Calculated properties

## clean m-ZrO2 (-111) surface, etch step PF3(g) → F (on 1 Zr) + PF2 (on 1 O and 2 Zr) (PF3 breaking its P-F bond), 1.33 nm² cell
r2SCAN+rVV10 results
remark: not checked against measurements; the path starts from an adduct
pre-reaction adsorption energy (negative = favorable): -1.49 eV

## AlPd (space group P2_13, #198), Pd_Al
r2SCAN + defect scattering theory results
remark: not checked against measurements
residual resistivity per atomic percent in the dilute limit: 42.4 μΩ cm per at.%

## wurtzite AlN, H_i-V_N pair, charge +1, spin 1/2, about C1 symmetry, nucleus: H with 2 Al at 1.76 to 1.79 Å, part of the defect, 2.47 Å from the atom with the most spin
HSE06 results
remark: this charge is never the stable one
¹H isotropic hyperfine coupling constant: 132 MHz
electron–nuclear dipolar coupling A_dip of ¹H (A∥ = A_iso + 2A_dip): 9.12 MHz
Voronoi spin population of the atom: 0.197 electrons
local s-channel spin population (PAW-sphere projection): 0.033 electrons
net p-electron spin within the atom's projector augmented-wave sphere: 0.004 electrons

## dissociation of adsorbed Al(N(CH3)2)2Br into adsorbed Al(N(CH3)2)2 and Br on Al-terminated Al3Ta(110)
harmonic transition-state theory on RPBE//rev-vdW-DF2 results
log10(k1/s⁻¹), forward step, T = 200 °C: 8.9
log10(k1/s⁻¹), forward step, T = 300 °C: 9.6
log10(k1/s⁻¹), forward step, T = 400 °C: 10.1
base-10 logarithm of the per-site reverse rate constant in s⁻¹ at 300 °C and unit coverages: 11.1
log10 of the reaction probability per incident gas molecule at 300 °C: 0.0